{"compound": "LaCdIn2Al4", "space_group": "P4/mmm", "method": "DFT (PBEsol)", "formation enthalpy [eV per atom]": -0.09}
{"compound": "Rb3LuSc2Po6", "space_group": "No. 12", "method": "r2SCAN meta-GGA", "bulk modulus B_0 [GPa]": 28}
{"compound": "Ge6S3SeTe2", "space_group": "P1", "system": "Bi substituting for Te (site 1 of 2), 1 in 4", "method": "HSE06 hybrid DFT", "remark": "doubtful: it includes the strain energy of another functional's geometry", "energy of substitution [eV]": 0.89}
{"compound": "Hf4CuP", "space_group": "P4/mcc", "system": "(101) surface, 8.1 Å film", "method": "BEEF-vdW", "remark": "doubtful: it includes the strain energy of another functional's geometry", "surface formation energy [J m-2]": 1.92}
{"compound": "Ca5Ag", "space_group": "No. 12", "method": "PET-MAD-S 1.6 (machine-learned potential)", "formation enthalpy [eV per atom]": -0.07}
{"compound": "MgLaRu", "space_group": "No. 189", "method": "MGGAC", "density of electronic states g(E) within roughly 0.2 eV on either side of the Fermi level [states/eV per atom]": 0.647}
{"compound": "CrCdO6I", "space_group": "No. 149", "method": "PET-OMat-S (machine-learned potential)", "remark": "not the ground state", "bulk modulus B_0 [GPa]": 107}
{"compound": "HfTaSi2C4", "space_group": "No. 156", "method": "rMS-RPBEl", "remark": "doubtful: it includes the strain energy of another functional's geometry", "formation enthalpy [eV per atom]": -0.03}
{"compound": "Zr3TaC2N2", "space_group": "No. 166", "system": "neutral Va(C) center, pure-element reservoirs, 32-atom supercell", "method": "DFT (PBEsol)", "formation energy [eV]": 1.15}
{"compound": "La3Zn8In3", "space_group": "No. 12", "system": "Pb(In) center (8-fold site), 1 of 6 replaced", "method": "HSE06 hybrid DFT", "density of electronic states g(E) within roughly 0.4 eV on either side of the Fermi level [states/eV per atom]": 0.415}
{"compound": "Mg2Si", "space_group": "No. 62", "system": "Sb(Si) center, 1 of 16 replaced", "method": "HSE06 hybrid DFT", "density of electronic states g(E) within roughly 0.4 eV on either side of the Fermi level [states/eV per atom]": 0.126}
{"compound": "Fe13Ge3", "space_group": "No. 221", "system": "Co(Ge) center, 1 of 6 replaced", "method": "r2SCAN+rVV10", "density of electronic states g(E) within roughly 0.4 eV on either side of the Fermi level [states/eV per atom]": 0.580, "spin polarization near E_F [%]": -38.82, "total spin magnetic moment of the cell [μB]": 68.92, "largest single-site spin moment (m_max) [μB]": 2.861}
{"compound": "K2Mg2CuAgSe4", "space_group": "No. 2", "method": "DFT (PBEsol)", "V/N [A^3/atom]": 26.0}
{"compound": "NbW2ReSe8", "space_group": "No. 44", "system": "neutral Va(Se) center (site 2 of 4), 24-atom supercell", "method": "GFN1-xTB (tight binding)", "remark": "doubtful: it relaxed to a cell whose proportions differ from the given one's by over 8%", "calculated energy gap between occupied and unoccupied states [eV]": 0.000}
{"compound": "Y4As3Sb", "space_group": "No. 65", "method": "BLYP", "density of electronic states g(E) within roughly 0.4 eV on either side of the Fermi level [states/eV per atom]": 0.125}
{"compound": "Ir3TeS", "space_group": "No. 146", "method": "PET-OMAD-S (machine-learned potential)", "V/N [A^3/atom]": 17.7}
{"compound": "Mg4Zn3CdTe8", "space_group": "C2", "method": "DFT (PBEsol)", "V/N [A^3/atom]": 31.4}
{"compound": "SiBi3O7", "space_group": "No. 173", "system": "neutral Va(Si) center, 44-atom supercell", "method": "HSE06 hybrid DFT", "density of electronic states g(E) within roughly 0.4 eV on either side of the Fermi level [states/eV per atom]": 0.002}
{"compound": "Sc2AlNbO7(010) slab", "space_group": "No. 8", "system": "slab thickness = 13.3 Å", "method": "HSEsol", "valence band maximum below the vacuum level [eV]": 7.36}
{"compound": "PdPtGe(100) slab", "space_group": "No. 129", "system": "slab thickness = 7.7 Å", "method": "DFT (PBEsol)", "surface formation energy [J m-2]": 1.47}
{"compound": "PdAu2Sn4(010) slab", "space_group": "No. 12", "system": "slab thickness = 8.3 Å", "method": "vdW-DF3-opt2", "density of electronic states g(E) within roughly 0.2 eV on either side of the Fermi level [states/eV per atom]": 0.534}
{"compound": "CaRu2S5O", "space_group": "Cm", "method": "DFT (PBEsol)", "density of electronic states g(E) within roughly 0.4 eV on either side of the Fermi level [states/eV per atom]": 0.448}
{"compound": "HfNi8", "space_group": "No. 139", "method": "HISS", "calculated VBM–CBM gap [eV]": 0.00}
{"compound": "TiAl2", "space_group": "P63/mmc", "system": "(10-10) surface, 4.4 Å film", "method": "BEEF-vdW", "density of electronic states g(E) within roughly 0.2 eV on either side of the Fermi level [states/eV per atom]": 1.028}